Calculated properties

formula, space group, case, functional, remark, result
Cd₇In₃O₂, Cmmm, -, r²SCAN, -, density of states within about 0.4 eV of the Fermi level 0.271 states/eV per atom
La3Fe2Sn7, Cmmm, -, WC, -, density of states within about 0.4 eV of the Fermi level 0.716 states/eV per atom; spin polarisation near the Fermi level -25.09 %; largest spin moment on one atom 1.342 μB
FePd2Zn, I4/mmm, spins up-down-up-down, HSE06, -, density of states within about 0.4 eV of the Fermi level 0.196 states/eV per atom; largest spin moment on one atom 3.478 μB; energy relative to the parallel start 67.40 meV per Fe atom
FeIr3, Pm-3m, +0.75% uniaxial strain along [110], OFR2, -, density of states within about 0.4 eV of the Fermi level 1.025 states/eV per atom; largest spin moment on one atom 2.662 μB
TiCoSi, Pnma, -, MS2, -, density of states within about 0.4 eV of the Fermi level 0.702 states/eV per atom
Ge₅Se₇, C2/m, -, HLE17, -, density of states within about 0.4 eV of the Fermi level 0.318 states/eV per atom
Sc₂IrNi₂Pt, P-1, -, HSE12s, -, density of states within about 0.4 eV of the Fermi level 0.599 states/eV per atom
Ti3Ni2AgAl15, Cm, -, PBEsol, -, density of states within about 0.4 eV of the Fermi level 0.515 states/eV per atom
WPdSi, Pnma, on the lattice of TiPdSi, AM05, -, density of states within about 0.4 eV of the Fermi level 0.587 states/eV per atom
NiAu₂, Cmcm, -, PBEsol, doubtful: it relaxed to a cell whose proportions differ from the given one's by over 8%, density of states within about 0.4 eV of the Fermi level 1.096 states/eV per atom; highest zone-centre vibration of the computed cell 193.7 cm⁻¹
CuRuTa₂, P4/mmm, -, vdW-DF-cx, -, density of states within about 0.4 eV of the Fermi level 0.886 states/eV per atom
Pt₂Pd₈MgInGe₂, I4/mmm, +1.2% biaxial strain in the (001) plane, BLYP, -, density of states within about 0.4 eV of the Fermi level 0.545 states/eV per atom
TaTiPt10, Pmmm, on the lattice of TaTiIr10, r²SCAN, -, density of states within about 0.4 eV of the Fermi level 0.682 states/eV per atom
W₃GaC₂, P6₃/mmc, -0.8% biaxial strain in the (0001) plane, SCAN, -, density of states within about 0.4 eV of the Fermi level 0.589 states/eV per atom
TaTiNbW₄Cr, R-3m, R-3m order with 0% unlike pairs, r²SCAN, -, density of states within about 0.4 eV of the Fermi level 0.801 states/eV per atom; energy relative to the R3m order 0.285 meV/atom
In4Sn4SbP3, P-43m, -, BEEF-vdW, doubtful, density of states within about 0.4 eV of the Fermi level 0.388 states/eV per atom
TiIrSi, Pnma, +0.5% uniaxial strain along [001], MGGAC, -, density of states within about 0.4 eV of the Fermi level 0.599 states/eV per atom
AuNiF₆, P3, -, r2SCAN+rVV10, -, density of states within about 0.4 eV of the Fermi level 0.294 states/eV per atom; spin polarisation near the Fermi level -21.51 %; largest spin moment on one atom 1.685 μB; energy relative to the R-3 order 6.976 meV/atom
4Hc-TaSe₂, -, -0.5% biaxial strain in the (0001) plane, r2SCAN+D3(BJ), -, "density of states within about 0.4 eV of the Fermi level 0.629 states/eV per atom; energy relative to the unstrained cell 0.792 meV/atom; mean in-plane stress, positive in tension -1.133 GPa"
Ti2NbCo8Al, Fmmm, -, r2SCAN+rVV10, -, density of states within about 0.4 eV of the Fermi level 0.872 states/eV per atom
HfMn₃Ga₈, P3m1, -, PBEsol, -, density of states within about 0.4 eV of the Fermi level 0.475 states/eV per atom; spin polarisation near the Fermi level -1.32 %; largest spin moment on one atom 3.283 μB
W₄Ta₃Mo₉, Pm-3m, -, r²SCAN, -, density of states within about 0.4 eV of the Fermi level 0.423 states/eV per atom
CuMoSe₄, P-1, P-1 order with 0% unlike pairs, r²SCAN, doubtful: this method may have relaxed the cell to another structure than the given one, density of states within about 0.4 eV of the Fermi level 0.504 states/eV per atom
ordered Sc₂Te₀.₇₅Se₀.₂₅, Amm2, -, PBEsol, -, density of states within about 0.4 eV of the Fermi level 0.886 states/eV per atom; shear modulus (Hill average) 39.82 GPa; Young's modulus (Hill average) 102.4 GPa; Poisson's ratio (Hill average) 0.286; longitudinal speed of sound in a polycrystal 4.971 km/s; transverse speed of sound in a polycrystal 2.722 km/s